[DD-r²SCANH] K₂PdF₃Cl (space group Amm2, No. 38) (remark: doubtful): computed largest Eg near the Fermi energy = 5.941 eV
[hybrid DFT (HSE06)] ordered NaBr₀.₂₅I₀.₇₅ (space group Pm3̄m, No. 221), substitutional Te on the I site, 1/12 substitution: computed largest Eg near the Fermi energy = 2.773 eV, computed electronic gap between occupied and empty levels = 1.251 eV, net μ_spin per cell = 1 μ_B, largest atomic spin magnetic moment = 0.546 μ_B